DFT-r2SCAN run on NiPdHg4 (P4/mmm) finished: crystallographic density D_x = 12.87 g cm⁻³, E_compound − E_competing phases = 56 meV atom⁻¹, E_coh per atom = 1.82 eV per atom, DOS at E_F = 0.51 per eV per atom